DFT results

According to ωB97X-D3(BJ), the transition state of the gas-phase ligand exchange SiH2F2 + SiH4 → SiH3F + SiH3F (S = 0 pathway) has a r(Si–F) for the bond being broken of 1.86 Å, an order of the breaking silicon-fluorine bond from Mayer analysis of 0.55, a r(Si–H) for the bond being broken of 1.64 Å, an order of the breaking silicon-hydrogen bond from Mayer analysis of 0.49, a length of the forming Si–H bond of 1.63 Å and a Mayer bond order of the incipient Si···H bond of 0.47.